compound  case  theory  remark  result
a-InGaO (In:Ga = 1:2)  In atom (bonded to 6 O; to 5 O without the defect; 3.89 Å from the defect) at an O vacancy (charge +2; the missing O was bonded to 3 In and 1 Ga; nearest metals In at 2.3 Å, In at 2.3 Å, Ga at 2.5 Å, In at 2.9 Å and Ga at 3.6 Å)  r²SCAN  such values missed their lab check, which had only other elements; a learned potential made the glass; includes a lasting rearrangement of the glass  quadrupole coupling constant C_Q of ¹¹⁵In 219 MHz; electric field gradient asymmetry parameter 0.29
gaseous Mo(iPrCp)2H2  name: dihydridobis(isopropylcyclopentadienyl)molybdenum  binary-encounter-Bethe (BEB) theory on G0W0 levels//ωB97X-D3(BJ)  not checked against measurements  total electron-impact ionization cross section at the peak 50.7 Å²; peak position of the electron-impact ionization cross section 69 eV